## K2Ga2O2TeS (Pmm2, no. 25), 1/1 superlattice
DFT-r2SCAN results
average volume per atom: 23.1 Å³ per atom